Computed values

We ran r²SCAN ΔSCF on r²SCAN+rVV10 geometries on a Si atom (in C4H12NSi; bonded to N and 2 C, and to O of the surface) of the adsorbed product of the step O-H* + SiMe2(NMe2)2 → O-SiMe2(NMe2)* + HNMe2 on (101) surface of α-cristobalite SiO<sub>2</sub> with a single-silanol density of 4.9 nm⁻² (coverage 0.61 per nm²) (remark: not checked against measurements; the product may have lower forms) and found that its Si 2p3/2 core-level shift relative to Si bonded to 2 N and 2 C in gas-phase SiMe2(NMe2)2 is 1.09 eV, its initial-state part of the Si 2p3/2 shift (relative to Si bonded to 2 N and 2 C in gaseous SiMe2(NMe2)2) is 1.51 eV and its final-state (screening) part of the Si 2p3/2 shift (relative to Si bonded to 2 N and 2 C in gaseous SiMe2(NMe2)2) is -0.42 eV. When interstitial molecular N<sub>2</sub> in amorphous InGaZnO<sub>4</sub> quenched at 3 K/ps (at a site beside a void where it rests at charge 0 as an N2 molecule, with N bonded to no metal, and N bonded to no metal, Fermi level at the conduction band minimum, against N2 gas) is calculated with HSE06 hybrid DFT (remark: a learned potential made the glass; not checked against measurements; without dispersion; one site in one model), the E<sub>f</sub> (q = 0) is 1.14 eV.